Calculated properties

At the WC level, cubic SnK<sub>2</sub>Cl<sub>6</sub> shows a computed bandgap energy of 2.41 eV.
At the DFT (LDA) level, AuCoPtSn [F-43m] shows a total magnetic moment per atom of 0.38 μB per atom.